First-principles data

3C-SiC [F-43m], Fe on Si's site, 3C polytype, charge +1, spin 1/2, about D2d symmetry, nucleus: Si with 4 C at 1.88 to 1.91 Å, 3.1 Å from the atom with the most spin, mean of 8 alike
functional: PBEsol on HSE06 geometries
remark: the ground state is unsure; may be spin-contaminated; not a gapped ground state in this method
net spin on the atom (in its Voronoi cell): 0.005 electrons

monoclinic HfO2 [P21/c], Zr_{Hf}-W_{Hf} pair, charge 0, spin 1, about C1 symmetry, nucleus: Hf with 7 O at 2.04 to 2.25 Å, 3.41 Å from the atom with the most spin
functional: PBEsol on HSE06 geometries
net spin on the atom (in its Voronoi cell): 0.010 electrons

HfZrO4 [Pc], Sc on Hf's site next to Ti on Hf's site, polar orthorhombic phase, Hf and Zr in alternate (001) planes, charge 0, spin 1/2, about C1 symmetry, nucleus: O with 1 Ti at 1.86 Å, 1 Zr at 2.26 Å and 1 Hf at 2.41 Å, 2.4 Å from the atom with the most spin
functional: r2SCAN on HSE06 geometries
remark: a lower, rearranged state exists
net spin on the atom (in its Voronoi cell): 0.190 electrons

diamond-cubic Ge [Fd-3m], Bi on Ge's site next to P on Ge's site, at the measured lattice, charge +1, spin 1/2, about Cs symmetry, nucleus: P with 3 Ge at 2.37 to 2.38 Å and 1 Bi at 2.76 Å, part of the defect and with the most spin
functional: PBEsol on HSE06 geometries
remark: this charge is never the stable one
net spin on the atom (in its Voronoi cell): 0.147 electrons

wurtzite AlN [P63mc], Se on N's site, charge 0, spin 1/2, about Cs symmetry, nucleus: Al with 3 N at 1.88 to 1.89 Å, 1 Se at 2.36 Å and 2 Al at 2.62 to 2.64 Å, with the most spin
functional: r2SCAN on HSE06 geometries
net spin on the atom (in its Voronoi cell): 0.285 electrons

c-Si, Na_{i}-Pt_{Si} pair, charge 0, spin 1/2, about C1 symmetry, nucleus: Pt with 4 Si at 2.32 to 2.38 Å and 1 Na at 2.67 Å, part of the defect and with the most spin
functional: DD-PBE0 on HSE06 geometries
remark: the ground state is unsure
net spin on the atom (in its Voronoi cell): 0.193 electrons

HfSiO4 [I41/amd], Al on Si's site next to a vacancy of O, charge 0, spin 1/2, about Cs symmetry, nucleus: Si with 4 O at 1.63 to 1.65 Å, 5.46 Å from the atom with the most spin
functional: DD-PBE0 on HSE06 geometries
net spin on the atom (in its Voronoi cell): 0.004 electrons

A-type La2O3, Zr_{La}-Al_{La} pair, charge 0, spin 1/2, about Cs symmetry, nucleus: Zr with 5 O at 2.05 to 2.34 Å and 1 Al at 3.12 Å, part of the defect and with the most spin
functional: PBEsol on HSE06 geometries
remark: this charge is never the stable one
net spin on the atom (in its Voronoi cell): 0.389 electrons